{"formula": "C10H24Cu2N4O8", "sg": "P-1", "case": "at 4 GPa", "xc": "rVV10", "remark": "not the ground state; doubtful; without LO-TO splitting", "highest optical phonon frequency at Γ [1/cm]": 3125}
{"formula": "lithium lanthanum ruthenium oxide LiLa2RuO6", "sg": "C2/m", "xc": "SevenNet-l3i5 (machine-learned potential)", "remark": "without LO-TO splitting", "highest optical phonon frequency at Γ [1/cm]": 641}
{"formula": "intermetallic Co4NiPd3", "sg": "R-3m", "xc": "EAM (force field)", "remark": "without LO-TO splitting", "highest optical phonon frequency at Γ [1/cm]": 279}
{"formula": "intermetallic MgZnPb", "sg": "P6_3/mmc", "xc": "HSEsol", "remark": "without LO-TO splitting", "highest optical phonon frequency at Γ [1/cm]": 241}
{"formula": "bismuth tantalum niobium oxide Bi2TaNbO8", "sg": "P2/c", "xc": "SevenNet-l3i5+D3(BJ) (machine-learned potential)", "remark": "without LO-TO splitting", "highest optical phonon frequency at Γ [1/cm]": 870}
{"formula": "C15 CaPd2", "sg": "Fd-3m", "xc": "DFT (r2SCAN)", "remark": "without LO-TO splitting", "highest optical phonon frequency at Γ [1/cm]": 250}
{"formula": "Mn4CrSi3", "sg": "I4/mcm", "xc": "SevenNet-0 (machine-learned potential)", "remark": "without LO-TO splitting", "highest optical phonon frequency at Γ [1/cm]": 556}
{"formula": "PtFePdNi", "sg": "P2/m", "xc": "DFT (PBEsol)", "remark": "without LO-TO splitting", "highest optical phonon frequency at Γ [1/cm]": 262}
{"formula": "intermetallic YAu5Al2", "sg": "I4/mmm", "xc": "PET-OMat-S (machine-learned potential)", "remark": "without LO-TO splitting", "highest optical phonon frequency at Γ [1/cm]": 235}
{"formula": "magnesium lutetium sulfide MgLu2S3", "sg": "P-3m1", "xc": "PET-OMat-S (machine-learned potential)", "remark": "without LO-TO splitting", "highest optical phonon frequency at Γ [1/cm]": 339}
{"formula": "Mn2 S1 Te1", "sg": "Pmc2_1", "xc": "DFT (PBEsol)", "remark": "without LO-TO splitting", "highest optical phonon frequency at Γ [1/cm]": 294}
{"formula": "Ge4 Hf4 Mo1 Ta1 Zr2", "sg": "I4mm", "xc": "DFT (r2SCAN)", "remark": "without LO-TO splitting", "highest optical phonon frequency at Γ [1/cm]": 264}
{"formula": "C10H4Cl5NO2S", "sg": "P-1", "xc": "rVV10", "remark": "without LO-TO splitting", "highest optical phonon frequency at Γ [1/cm]": 3124}
{"formula": "intermetallic Pd3CoPtNi7", "sg": "Pmm2", "xc": "EAM (force field)", "remark": "without LO-TO splitting", "highest optical phonon frequency at Γ [1/cm]": 273}
{"formula": "Ba4BiTe2I", "sg": "I4/mmm", "xc": "DFT (PBEsol)", "remark": "without LO-TO splitting", "highest optical phonon frequency at Γ [1/cm]": 103}
{"formula": "barium aluminum oxide Ba2AlO4", "sg": "I4/mmm", "xc": "SevenNet-l3i5 (machine-learned potential)", "remark": "without LO-TO splitting", "highest optical phonon frequency at Γ [1/cm]": 504}